- pseudowollastonite-type SrGeO3 (space group #15): r²SCAN+rVV10 net magnetic moment μ 0.00 μ_B/atom
- ferberite (FeWO4) (space group P2/c): r²SCAN+U net magnetic moment μ 0.00 μ_B/atom